Calculations on the reaction Ca-O + HF → Ca-F + H-O of one molecule with one Ca-O bond in a-CaMgSi₂O₆ (at one 2.31 Å bond picked for a low transition state, with the attacked Ca bonded to 6 O, and the leaving O to 1 Si and 2 Ca at angles of 108° and 132° to the bond, before the molecule comes) with r²SCAN+rVV10 (remark: a learned potential made the glass) yield a Bader effective charge of the Ca being attacked of 1.66 e and a partial charge (Bader) on the leaving O of -1.56 e.